Simulation summary

## splitting of a free, rearranged SiH3O⁺ ion into neutral Si(O)H2 and a singly charged hydrogen cation, parent molecule: siloxy radical
ωB97M-V//ωB97X-D3(BJ) results
remark: not checked against measurements
energy change on dissociation at 0 K: 8.60 eV

## gas-phase reaction CBr⁻ → C⁻ + Br
ωB97M-V//ωB97X-D3(BJ) results
remark: not checked against measurements
energy change on dissociation at 0 K: 3.45 eV

## gas-phase dissociation GeEt2⁺ → GeEt⁺ + C2H5
ωB97M-V//ωB97X-D3(BJ) results
remark: not checked against measurements
energy change on dissociation at 0 K: 1.71 eV

## gas-phase dissociation TeH(vinyl)⁻ → TeH + C2H3⁻
ωB97M-V//ωB97X-D3(BJ) results
remark: not checked against measurements; the ion is at best metastable
energy change on dissociation at 0 K: 1.53 eV

## gas-phase dissociation SeH(NHMe)⁺ → Se(NHMe)⁺ + H
ωB97M-V//ωB97X-D3(BJ) results
remark: not checked against measurements
energy change on dissociation at 0 K: 2.82 eV

## gas-phase dissociation CrO2H(OiPr)⁺ (rearranged) → Cr(O)H(OiPr) + O⁺
ωB97M-V//ωB97X-D3(BJ) results
remark: not checked against measurements; the double hybrid and the other functionals disagree
energy change on dissociation at 0 K: 10.81 eV

## GeFBr⁻(g) → GeF⁻(g) + Br(g)
ωB97M-V//ωB97X-D3(BJ) results
remark: not checked against measurements
energy change on dissociation at 0 K: 3.83 eV

## gas-phase dissociation Ge(vinyl)4⁺ (rearranged) → Ge(vinyl)3 + C2H3⁺
ωB97M-V//ωB97X-D3(BJ) results
remark: not checked against measurements
energy change on dissociation at 0 K: 4.10 eV

## the gas-phase dissociation Co(NO)⁺ → Co⁺ + NO
ωB97M-V//ωB97X-D3(BJ) results
remark: not checked against measurements; the double hybrid and the other functionals disagree; spin-contaminated
energy change on dissociation at 0 K: 1.41 eV

## Cl⁻ formation from gas-phase Sn(SiCl3)Cl3⁻ by neutral loss of Sn(SiCl3)Cl2
ωB97M-V//ωB97X-D3(BJ) results
remark: not checked against measurements
energy change on dissociation at 0 K: 2.38 eV

## gas-phase dissociation Mo(NtBu)H⁺ → Mo(NtBu) + H⁺
ωB97M-V//ωB97X-D3(BJ) results
remark: not checked against measurements; a ground state's spin is unsure
energy change on dissociation at 0 K: 9.95 eV

## F⁻ formation from gas-phase ClF2⁻ by neutral loss of ClF
ωB97M-V//ωB97X-D3(BJ) results
remark: not checked against measurements
energy change on dissociation at 0 K: 2.05 eV

## RhFCl⁺ + F dissociation pathway of isolated RhF2Cl⁺
ωB97M-V//ωB97X-D3(BJ) results
remark: not checked against measurements; a ground state's spin is unsure
energy change on dissociation at 0 K: 2.28 eV

## Cl⁻ formation from gas-phase WHCl⁻ by neutral loss of WH
ωB97M-V//ωB97X-D3(BJ) results
remark: not checked against measurements
energy change on dissociation at 0 K: 2.21 eV

## the gas-phase dissociation Nb(vinyl)Cl4⁻ → NbCl4 + C2H3⁻
ωB97M-V//ωB97X-D3(BJ) results
remark: not checked against measurements
energy change on dissociation at 0 K: 4.21 eV

## NH2⁻ + BCl2 fragmentation channel of gas-phase BCl2(NH2)⁻
ωB97M-V//ωB97X-D3(BJ) results
remark: not checked against measurements; the ion is at best metastable; a dipole-bound anion wouldn't show in this basis
energy change on dissociation at 0 K: 4.47 eV